First-principles data

Al2Se5 in No. 12, atomically thin sheet, 1-layer slab
functional: rVV10
formation energy per atom: -0.49 eV per atom

ordered GaAs0.8Sb0.2 in No. 119
functional: SevenNet-0 (machine-learned potential)
volume per atom: 24.9 Å³/atom

Al3GaBi4S8 in No. 2
functional: PBEsol
volume per atom: 21.8 Å³/atom

TaNbGe in No. 62
functional: HSE03
D(E) averaged from about 0.4 eV below to about 0.4 eV above EF: 0.325 states/eV per atom

(10-10)-oriented Mg3CuAl3Ge2 surface in No. 189, slab thickness = 11.6 Å
functional: r2SCAN
D(E) averaged from about 0.2 eV below to about 0.2 eV above EF: 0.242 states/eV per atom

NbTi2SnS8 in C2, sheet, 3 layers
functional: rev-vdW-DF2
electron work function: 5.89 eV

HgGa4As4S in No. 8, neutral gallium vacancy (site 3 of 4), 30-atom supercell, elemental reference states
functional: LDA
remark: doubtful: it includes the strain energy of another functional's geometry
E_form: 3.50 eV

NaMgCuF6 in No. 149
functional: r2SCAN
remark: doubtful
average electron effective mass: 5.98 m₀

ordered PbSe0.25Te0.75 in No. 47, neutral oxygen interstitial defect, 32-atom supercell, elemental reference states
functional: HSE06
remark: doubtful: it includes the strain energy of another functional's geometry
E_form: -0.44 eV

YU3Bi4 in Pm-3m
functional: HSE06
calculated band-gap energy: 0.00 eV

RbCrVCl6 in No. 149
functional: PBEsol
B0: 22 GPa

Sc3Pt2Ag3 in P31m, neutral Ag vacancy, 24-atom cell
functional: r2SCAN
average outward relaxation of the first-neighbor shell around the defect: 0.005 angstrom
displacement d_max of the most displaced host atom: 0.106 angstrom

Hf3NbS8 in P-3m1, neutral S vacancy (site 2 of 4), 36-atom cell
functional: r2SCAN+D3(BJ)
D(E) averaged from about 0.4 eV below to about 0.4 eV above EF: 0.196 states/eV per atom

(010)-oriented Ag3SF2 surface in No. 71, slab thickness = 9.8 Å
functional: r2SCAN
electron work function: 5.31 eV

(100)-oriented MgZn5O6 surface in No. 12, slab thickness = 12.8 Å
functional: HSE06
calculated band-gap energy: 2.68 eV

Rb2TiF5 in No. 71
functional: PBEsol
volume per atom: 18.5 Å³/atom

strontium orthosilicate in No. 139
functional: rigid-ion Morse (force field)
volume per atom: 12.5 Å³/atom

Cu7Zn2, (10-10)-oriented film, ca. 12 Å thick, outermost copper exchanged for silver
functional: HSE06
calculated band-gap energy: 0.00 eV

VIrRhCo in No. 10
functional: optB86b-vdW
D(E) averaged from about 0.4 eV below to about 0.4 eV above EF: 0.816 states/eV per atom

Sc3InN2 in P63/mmc
functional: r2SCAN
formation energy per atom: -1.66 eV per atom

SrGaAlSe4 in No. 125
functional: PBEsol
remark: without LO-TO splitting
highest Γ-point phonon frequency: 396 cm^-1

AlB2-type yttrium diboride, substitutional bismuth impurity at the yttrium site, substitution level 1/8
functional: r2SCAN
unit-cell parameter a: 3.268 angstrom
c-axis length: 3.951 angstrom
average bond length at the dopant site (12 nearest neighbors): 2.809 angstrom
volumetric strain based on volume per atom: 0.307 %

(001)-oriented Zr4NbC4 surface in No. 87, slab thickness = 7.0 Å
functional: HSE12s
D(E) averaged from about 0.2 eV below to about 0.2 eV above EF: 0.344 states/eV per atom

(100)-oriented copper(II) tantalate surface in No. 44, slab thickness = 8.5 Å
functional: r2SCAN
net magnetization: 0.11 μB/atom